DFT results

We ran DFT-PBEsol on W4Ru5Ag (C2/m) (on the lattice of Nb4Ru5Ag) and found that its density of electronic states g(E) within roughly 0.2 eV on either side of the Fermi level is 0.761 states/eV per atom.

When Ti4CdSiC2 (P-6m2) is calculated with DFT-PBEsol, the heat of formation is -0.76 eV per atom.

When La2SnBr2 (R-3m) (biaxially strained by +2% in the (0001) plane) is calculated with mBEEF, the computed minimum direct band gap is 0.817 eV.

When LiTaRuSi (F-43m) is calculated with SG4, the hole effective mass (harmonic mean over directions) is 0.610 m0, the Voigt–Reuss–Hill shear modulus is 100.2 GPa, the VRH Young's modulus is 258.2 GPa, the elastic stiffness constant C11 is 284.3 GPa and the elastic stiffness constant C12 is 163.1 GPa.

We ran DFT-r2SCAN on rutile tin dioxide (P4_2/mnm) (biaxially strained by -1.5% in the (100) plane) and found that its electron effective mass is 0.23 m0. In experiments on unstrained SnO2 (P42/mnm), the electron mass is 0.3 m_e (density-of-states).

When BaTiO3 (P3m1) is calculated with LAK, the hole effective mass (harmonic mean over directions) is 3.378 m0.

We ran DFT-PBEsol on HfAuMn (I4mm) (remark: not the ground state) and found that its heat of formation is -0.21 eV per atom.

When BiSF (Pnma) is calculated with HSE06+D3(BJ), the computed minimum direct band gap is 2.832 eV.

We ran DFT-PBEsol on AgInBi (R3m) and found that its heat of formation is 0.09 eV per atom.

We ran GW (G0W0@HSE06) on FeO4 (I-42m) and found that its computed energy band gap is 4.32 eV.

When BaAg2PbSSe3 (Cm) is calculated with r²SCAN-L, the atomic volume is 27.7 Å³ per atom.

We ran GW (G0W0@r²SCAN) on MgS (magnesium sulfide) (P3m1) and found that its computed energy band gap is 5.34 eV.

When LiAgAlInS4 (I-4) (strained +2.25% in shear between [001] and [100]) is calculated with evGW0@r²SCAN, the computed minimum direct band gap is 3.494 eV.

We ran DFT-PBEsol on MnFe4Al3 (P4/mmm) (under uniaxial strain of -1% in the [001] direction) and found that its atomic volume is 11.1 Å³ per atom.

When Ti2NbB4 (Immm) is calculated with DFT (LDA), the density of electronic states g(E) within roughly 0.2 eV on either side of the Fermi level is 0.306 states/eV per atom.

We ran PET-OMAD-S (machine-learned potential) on AgInSiSe4 (I-4) and found that its heat of formation is -0.40 eV per atom.

We ran DFT-PBEsol on Na2CoNiO4 (C2/m) (strained +3.6% in shear between [100] and [010]) and found that its average nearest-neighbour interatomic distance is 2.000 Å, its shortest Co–neighbor distance in the first coordination shell is 1.910 Å and its d_max from Co to its first coordination shell is 1.917 Å.

We ran DD-PBE0 on CsGeSbBr6 (P312) and found that its computed minimum direct band gap is 4.274 eV.

We ran DFT-PBEsol on Hg2PbBi5 (Cm) (+1.6% biaxial strain in the (010) plane) and found that its computed energy band gap is 0.00 eV.

We ran DFT-PBEsol on Na2AgTlF6 (R3) (-3% biaxial (11-20) strain at constant perpendicular cell length) and found that its energy relative to the unstrained structure is 9.468 meV per atom and its mean in-plane stress σ_∥ (positive = tensile) is -3.038 GPa.

We ran SevenNet-0 (machine-learned potential) on Ti2Zr2O (P4/mmm) (on the lattice of Hf2Zr2O) and found that its bulk modulus K is 67 GPa.

We ran DFT-PBEsol on IrPdGe (P4/nmm) and found that its density of electronic states g(E) within roughly 0.2 eV on either side of the Fermi level is 0.695 states/eV per atom.

When L21 Ni2CuSn is calculated with DFT (LDA), the computed energy band gap is 0.00 eV.

We ran N12 on SrInGaO4 (Imma) and found that its electron effective mass is 0.30 m0.